Simulation summary

Q: What does DFT (PBEsol) give for the neutral point defect V_Pt (site 3 of 4) in tetragonal Ti₂Pt₉In [P4/mmm, tetragonal] (24-atom cell, from the pure elements)?
A: The defect formation enthalpy ΔH_f is 2.36 eV.